Calculated properties

## Ag2PS3 (space group Imm2), on the lattice of Ag2AsS3
HSEsol results
remark: doubtful: it relaxed to a cell whose proportions differ from the given one's by over 8%
calculated band gap: 0.00 eV

## BaCuSn₃ (space group I4mm)
LDA results
volume: 25.5 Å³/atom

## Ag4TiS4 (space group I-42m)
GGA-PBEsol results
c33: 55.75 GPa
c44: 7.57 GPa
Voigt-Reuss-Hill Poisson ratio ν_VRH: 0.381
longitudinal sound speed in the polycrystalline material: 3.779 km s⁻¹

## Pt₄Pd₃Al (space group I4/mmm)
HSE results
formation enthalpy: -0.45 eV atom⁻¹

## La2S3 (space group R-3)
PBEsol+SOC results
calculated band gap: 2.54 eV
measured: La2S3 (phase not stated): band gap 2.91 eV

## GaAl4P5 (space group I-4)
GGA-PBEsol results
ε(0): 10.9

## K2NiF4-type Ba₂SnO₄, under uniaxial strain of +2% in the [110] direction
r²SCAN results
cell length a: 4.193 Å
lattice parameter c: 13.24 Å
ρ_calc: 6.529 g/cc
mean nearest-neighbor separation: 2.233 Å
shortest Sn nearest-neighbour distance: 2.058 Å
longest Sn–neighbour distance in the first coordination sphere: 2.096 Å
measured: Ba2SnO4 (I4/mmm): density 6.4 g/cm³ (nanostructure, experimental, nanocrystalline powder, hydrostatic in toluene); unstrained Ba2SnO4 (K2MgF4 type, I4/mmm): a = 4.14, c = 13.295 Å

## Y₂ZrAs₃ (space group I4/mmm)
BEEF-vdW results
volume: 23.2 Å³/atom

## RuAuZn₂ (space group Fm3̄m)
r2SCAN+SOC results
density of states N(E) averaged over approximately EF ± 0.2 eV: 0.371 states/eV per atom
average electron speed at the Fermi level: 5.652 10⁵ m/s

## Rb2NaP (space group P63/mmc), +1.5% biaxial strain in the (0001) plane
LDA results
calculated band gap: 0.33 eV

## La₂Rh₄NiPdB₂ (space group I4/mmm), under uniaxial strain of -1.5% in the [001] direction
r2SCAN+rVV10+SOC results
density of states N(E) averaged over approximately EF ± 0.2 eV: 0.140 states/eV per atom
strain energy per atom: 2.439 meV/atom
uniaxial stress (tension positive): -3.496 GPa

## ThOHBr (space group R3̄m)
SevenNet-0+D3(BJ) (machine-learned potential) results
c44: 1.52 GPa
Voigt-Reuss-Hill Poisson ratio ν_VRH: 0.360